Compound; Space group; System; Method; Remark; Result; experimental value
Pb2CdBr6; P3m1; -; DFT-LDA; -; "hole eff. mass (directional harmonic avg.) 0.786 m_e; Voigt–Reuss–Hill shear modulus 9.08 GPa; Young's modulus (Voigt–Reuss–Hill average) 23.89 GPa; C11 39.39 GPa; C12 18.84 GPa"; -
Ga3Al2Sb5; C2; -; DFT (PBEsol); -; hole eff. mass (directional harmonic avg.) 0.082 m_e; -
Ni₃TeO₆; R3; -2% biaxial strain in the (0001) plane; DFT (PBEsol); doubtful: the gap is so narrow that the bands may be inverted; hole eff. mass (directional harmonic avg.) 2.510 m_e; -
Li8TiO6; R-3; -; DFT (PBEsol); -; hole eff. mass (directional harmonic avg.) 1.191 m_e; -
ordered Sc₀.₅Ga₀.₅N; P3m1; -; GLLB-SC; doubtful; hole eff. mass (directional harmonic avg.) 2.462 m_e; -
Ba₃SnTi₂O₉ (barium tin titanium oxide); P4/mmm; -; DFT (PBEsol); -; hole eff. mass (directional harmonic avg.) 1.130 m_e; -
PbGeS₂; Pmc2₁; -1.5% uniaxial strain along [100]; optB88-vdW; -; "hole eff. mass (directional harmonic avg.) 0.614 m_e; strain energy E_s 0.820 meV per atom; uniaxial stress (+ tensile, − compressive) -0.698 GPa"; -
Hf₂ZrO₆ (hafnium zirconium oxide); P3̄m1; -; DFT (PBEsol); -; hole eff. mass (directional harmonic avg.) 0.706 m_e; -
GaY₂BN₄; P3m1; -; DFT (PBE); -; hole eff. mass (directional harmonic avg.) 1.816 m_e; -
Li3Bi; P63/mmc; -2.4% uniaxial strain along [0001], other dimensions held; PBE+D3; -; hole eff. mass (directional harmonic avg.) 0.259 m_e; -
CuPt-ordered In₀.₅Ga₀.₅P; -; +1.5% uniaxial strain along [0001]; WC; -; hole eff. mass (directional harmonic avg.) 0.147 m_e; -
ZrMoO5; Pm; -; DFT (PBE); -; hole eff. mass (directional harmonic avg.) 1.870 m_e; -
Rb3TiF7; P4/mbm; -0.5% uniaxial strain along [100]; DFT (PBE); doubtful: the differences between the cells may be largely numerical noise or rounding; hole eff. mass (directional harmonic avg.) 5.023 m_e; -
ordered Mg₀.₅Zn₀.₅O; P4̄m2; -1.6% biaxial strain in the (110) plane; r2SCAN meta-GGA; -; "hole eff. mass (directional harmonic avg.) 0.894 m_e; strain energy E_s 2.145 meV per atom; mean biaxial stress (tension positive) -1.828 GPa"; -
Zn₃S₂Se; P3m1; +4.5% biaxial strain in the (0001) plane; DFT (PBEsol); -; "hole eff. mass (directional harmonic avg.) 0.344 m_e; strain energy E_s 33.73 meV per atom; mean biaxial stress (tension positive) 5.834 GPa"; -
GaAl₃As₃Sb; Cm; +3% shear strain between [001] and [010]; PBE+D3(BJ); -; hole eff. mass (directional harmonic avg.) 0.190 m_e; -
RbPbI2Br; Pmmm; at 6 GPa; optB88-vdW; -; hole eff. mass (directional harmonic avg.) 0.245 m_e; -
GaC₂N; P222₁; -; rSCAN; -; hole eff. mass (directional harmonic avg.) 0.421 m_e; -
GaBP₂; R3m; -; DFT (PBEsol); -; hole eff. mass (directional harmonic avg.) 0.260 m_e; -
Mg₅S₂Se₂Te; R3m; -; DFT (PBEsol); -; hole eff. mass (directional harmonic avg.) 0.463 m_e; -
In2GaAlN4; Cm; -; DFT (PBE); -; hole eff. mass (directional harmonic avg.) 0.263 m_e; -
3C-SiC; F4̄3m; -1% uniaxial strain along [001]; SCAN; -; "hole eff. mass (directional harmonic avg.) 0.474 m_e; strain energy E_s 1.165 meV per atom; uniaxial stress (+ tensile, − compressive) -3.450 GPa"; unstrained SiC (3C, F-43m): hole mass = 0.45 m_e
ScGe₂SbTe₅; P3m1; -; rev-vdW-DF2; -; hole eff. mass (directional harmonic avg.) 0.108 m_e; -
CdSnO3; C2/m; -; r2SCAN meta-GGA; doubtful; hole eff. mass (directional harmonic avg.) 1.533 m_e; -
In₄TeSeS₂; -; isolated sheet, +2% uniaxial strain in its plane, at right angles to a shortest lattice vector; r2SCAN meta-GGA; -; "hole eff. mass (directional harmonic avg.) 0.287 m_e; strain energy E_s 2.220 meV per atom; σ_2D (uniaxial, tensile positive) 1.026 N/m"; -
CaCO₃; Pnma; +0.8% biaxial strain in the (001) plane; r²SCAN+D3(BJ); doubtful; hole eff. mass (directional harmonic avg.) 2.801 m_e; -
YAgSTe; Pmm2; -; r2SCAN meta-GGA; -; hole eff. mass (directional harmonic avg.) 0.648 m_e; -
SnGe₃Se₃Te; Pm; +1.5% uniaxial strain along [010]; DFT-LDA; -; hole eff. mass (directional harmonic avg.) 0.306 m_e; -
GaAlO3; R3c; -; r2SCAN meta-GGA; -; hole eff. mass (directional harmonic avg.) 1.500 m_e; -
LiBiO₂ (lithium bismuth oxide); P4mm; -; PBE+D3(BJ); -; hole eff. mass (directional harmonic avg.) 0.724 m_e; -
NaCuO (sodium copper oxide); P4/mmm; -; DFT (PBE); doubtful; hole eff. mass (directional harmonic avg.) 1.831 m_e; -
SrZnAsF; P4/nmm; -; PBE+D4; -; hole eff. mass (directional harmonic avg.) 0.348 m_e; -